Computed values

HfO₂ (monoclinic, (001) orientation) on SiO₂ (amorphous), O vacancy with added N (charge +2; spin moment 1 μB; 0.3 Å into the amorphous SiO2 from the interface; nearest its centre are N at 0.0 Å, O at 1.4 Å and Si at 1.8 Å) in a stack by PBEsol on HSE06 geometries (remark: atoms' shifts narrowly missed their lab check; one small model of the interface; includes a wider rearrangement of the stack; atoms move off their sites) -> initial-state O 1s binding-energy shift caused by the defect (one atom 1.4 Å from the defect's centre) 2.28 eV, initial-state Si 2p binding-energy shift caused by the defect (one atom 1.8 Å from the defect's centre) 0.74 eV, initial-state Hf 4f binding-energy shift caused by the defect (one atom 2.3 Å from the defect's centre) 0.52 eV, initial-state O 1s binding-energy shift caused by the defect (one atom 2.5 Å from the defect's centre) 1.36 eV, initial-state O 1s binding-energy shift caused by the defect (one atom 2.6 Å from the defect's centre) 0.97 eV, initial-state O 1s binding-energy shift caused by the defect (one atom 2.8 Å from the defect's centre) 0.70 eV
zinc-blende InP [F-43m], Se on P's site next to a vacancy of P, charge +1, spin 1/2, about C1 symmetry, nucleus: In with 2 P at 2.62 to 2.70 Å, 1 Se at 3.10 Å and 2 In at 3.14 to 3.29 Å, 3.14 Å from the atom with the most spin by HSE06 hybrid DFT (remark: this charge is never the stable one) -> net spin on the atom (in its Voronoi cell) 0.135 electrons, net s spin on the atom (in its PAW sphere) -0.013 electrons, net p spin on the atom (in its PAW sphere) 0.095 electrons, net d spin on the atom (in its PAW sphere) 0.018 electrons
amorphous 2:1:3 indium-gallium-zinc oxide, Zn atom (bonded to 4 O; 3.33 Å from the defect) at interstitial H (charge +1; as a hydroxyl; nearest metals In at 2.6 Å, Ga at 2.6 Å, In at 2.7 Å, In at 3.1 Å and In at 3.2 Å) by LAK on r²SCAN geometries (remark: such values missed their lab check; a learned potential made the glass; includes a lasting rearrangement of the glass; the sign means little, as η is near 1) -> quadrupole coupling C_Q of ⁶⁷Zn -24.7 MHz
in-plane diffusion of Fe in the Σ = 7 (321)[1̄11] symmetric tilt grain boundary of Al (fcc) by r2SCAN meta-GGA (remark: this method missed its lab check; metastable, as the host can rebuild around the defect) -> activation energy in the easiest direction minus the bulk's -0.47 eV, activation energy in the easiest direction minus the bulk's, plus the segregation energy -1.13 eV
amorphous gallium zinc oxide with an atomic Ga:Zn ratio of 2:1, O atom (neighbours Ga at 1.80 Å (which has 4 O), Ga at 1.85 Å (3 O), Zn at 1.91 Å (4 O); 2.83 Å from the defect) at an O vacancy holding two H (charge 0; as two H on metals; the missing O was bonded to 3 Ga; nearest metals Ga at 1.8 Å, Ga at 2.1 Å, Ga at 2.2 Å, Zn at 3.4 Å and Ga at 3.5 Å) by r2SCAN meta-GGA (remark: such values missed their lab check; a learned potential made the glass) -> quadrupole coupling C_Q of ¹⁷O 4.53 MHz, field-gradient asymmetry η 0.34
InF₃ (011̄2), ligand transfer F* + SOCl2 → Cl* + SOFCl, which hands Cl to a top In atom (originally bonded to 6 F), 1.17 nm^2 surface supercell by r²SCAN+rVV10 (remark: not checked against measurements) -> adsorption energy before reaction (negative if bound) -0.63 eV, reaction energy (from the separated reactants to the separated products) -0.37 eV, reaction energy (from the separated reactants to the adsorbed products, before desorption) -0.63 eV, desorption energy of the gaseous product 0.26 eV
amorphous 1:1:2 indium-gallium-zinc oxide, O atom (bonded to 1 Ga and 3 Zn; 3.10 Å from the defect) at interstitial H (charge -1; as a hydroxyl; nearest metals Zn at 2.5 Å, Zn at 2.5 Å, Zn at 2.7 Å, Ga at 2.8 Å and In at 3.1 Å) by LAK on r²SCAN geometries (remark: such values missed their lab check; a learned potential made the glass; it may ionize in a larger cell; metals trap two of the electrons, and in HSE06 such forms are almost never as stable as charge +1; includes a lasting rearrangement of the glass) -> quadrupole coupling C_Q of ¹⁷O -3.30 MHz
β-gallium oxide [C2/m, monoclinic], Al–Li complex (Al_{Ga}–Li_{Ga}), charge +1, spin 3/2, on the Ga site with 4 O at a mean 1.84 Å and the Ga site with 6 O at a mean 2.00 Å, about C1 symmetry, nucleus: O with 3 Ga at 1.85 to 2.00 Å, 4.98 Å from the atom with the most spin by r²SCAN on HSE06 geometries (remark: the ground state is unsure; in a test radical the isotropic part was over 25% off the all-electron value) -> isotropic ¹⁷O hyperfine coupling a -14.2 MHz, axial ¹⁷O hyperfine coupling b (A∥ = a + 2b) -9.82 MHz
the gas-phase ion-pair formation e⁻ + Ru(vtms)(CO)3 → Ru(vtms)(CO)2⁻ + CO⁺ + e⁻, vtms: vinyltrimethylsilane by PBE0-D3(BJ)//ωB97X-D3(BJ) (remark: not checked against measurements) -> thermochemical threshold energy at 0 K 13.92 eV
Y-doped Σ5 (210)[001] symmetric tilt grain boundary of bcc Mo, one impurity atom per 0.89 nm² by r2SCAN meta-GGA (remark: not checked against measurements) -> free-surface segregation energy from a substitutional site in bulk Mo (negative if bound) (solute left where the cleavage finds it) -2.47 eV
rutile GeO2 [P42/mnm], Er on Ge's site by HSE06 hybrid DFT -> distance from the Er atom to its nearest neighbour, O (charge 0) 2.04 Å, displacement of the Er atom from the lattice site (charge 0) 0.31 Å, distance from the Er atom to its nearest neighbour, O (charge -1) 2.11 Å, displacement of the Er atom from the lattice site (charge -1) 0.02 Å
antipolar orthorhombic (Pbca) ZrO2 with Sn on 6.25% of the cation sites, clamped to the polar phase's (111) plane at +2% biaxial strain, in its own lowest orientation, one quasi-random Zr30Sn2O64 cell by HSE06 on r²SCAN+rVV10 geometries (remark: not checked against measurements) -> energy relative to the polar Pca21 film 21.1 meV per formula unit